Simulation summary

compound	system	functional	remark	result
S at the Mo/TiN coincidence phase boundary, (110) plane of Mo against the N-terminated (111) plane of TiN	one solute atom per 0.98 nm², matched at 14:13 surface cells, rotated by 0.8°, TiN strained by 0.2% and -2.7%	r2SCAN meta-GGA	not checked against measurements; an idealized interface, with no sites tried inside the TiN; the fracture surfaces are metastable	free-surface segregation energy from a substitutional site in bulk Mo (negative if bound) (solute on the TiN fracture surface) -1.39 eV
Au at the Σ9 (114)[1-10] symmetric tilt grain boundary in bcc Mo	one solute atom per 0.84 nm²	r2SCAN meta-GGA	not checked against measurements	free-surface segregation energy from a substitutional site in bulk Mo (negative if bound) (solute left where the cleavage finds it) -2.26 eV
Si segregant at the Ta-terminated Mo(110)/WC-type TaN(0001) coincidence interface	one solute atom per 1.05 nm², matched at 15:14 surface cells, rotated by 0.4°, TaN strained by 1.4% and -0.7%	r2SCAN meta-GGA	not checked against measurements; an idealized interface, with no sites tried inside the TaN; the host has moments that may be an artifact	free-surface segregation energy from a substitutional site in bulk Mo (negative if bound) (solute on the TaN fracture surface) -0.34 eV
Si at the Mo(110)/Ru(0001) coincidence interface	one solute atom per 1.05 nm², matched at 15:16 surface cells, rotated by 24.7°, Ru strained by 3% and 0.9%	r2SCAN meta-GGA	not checked against measurements; an idealized interface, with no sites tried inside the Ru	free-surface segregation energy from a substitutional site in bulk Mo (negative if bound) (solute on the Ru fracture surface) -0.66 eV
interfacial Mg in the Mo(110)/Si3N4(0001) coincidence interface (beta polymorph of Si3N4)	one solute atom per 1.05 nm², matched at 15:2 surface cells, rotated by 19.5°, Si3N4 strained by 3.6% and 1.5%	r2SCAN meta-GGA	not checked against measurements; an idealized interface, with no sites tried inside the Si3N4; the fracture surfaces are metastable; includes a transfer of charge that parted faces wouldn't have	free-surface segregation energy from a substitutional site in bulk Mo (negative if bound) (solute on the Si3N4 fracture surface) -2.83 eV
Nb at the coincidence interface of Mo(110) with N-terminated wurtzite AlN(000-1)	one solute atom per 0.84 nm², matched at 6:5 surface cells, rotated by 19.5°, AlN strained by 1.4% and -0.6%	r2SCAN meta-GGA	not checked against measurements; an idealized interface, with no sites tried inside the AlN; includes a transfer of charge that parted faces wouldn't have	free-surface segregation energy from a substitutional site in bulk Mo (negative if bound) (solute on the AlN fracture surface) -3.51 eV
F at the Mo(110)/Si-terminated 3C-SiC(111) coincidence interface	one solute atom per 0.84 nm², matched at 6:5 surface cells, rotated by 19.5°, SiC strained by 2.3% and 0.2%	r2SCAN meta-GGA	not checked against measurements; an idealized interface, with no sites tried inside the SiC; includes a transfer of charge that parted faces wouldn't have	free-surface segregation energy from a substitutional site in bulk Mo (negative if bound) (solute on the SiC fracture surface) -6.75 eV
Ta at the Mo(110)/α-Al2O3(0001) coincidence interface with Al-terminated α-Al2O3	one solute atom per 0.77 nm², matched at 11:4 surface cells, rotated by 7.1°, Al2O3 strained by 2.4% and -3.9%	r2SCAN meta-GGA	not checked against measurements; an idealized interface, with no sites tried inside the Al2O3; the cell's two interfaces act on each other across the thin layer	free-surface segregation energy from a substitutional site in bulk Mo (negative if bound) (solute on the Mo fracture surface) 0.01 eV
Cu at the coincidence interface of Mo(110) with bcc Ta(110)	one solute atom per 0.63 nm², matched at 9:8 surface cells, rotated by 19.5°, Ta strained by 1.1% and 1.1%	r2SCAN meta-GGA	not checked against measurements; an idealized interface, with no sites tried inside the Ta; an atom of the conductor has entered the other material	free-surface segregation energy from a substitutional site in bulk Mo (negative if bound) (solute on the Mo fracture surface) -1.79 eV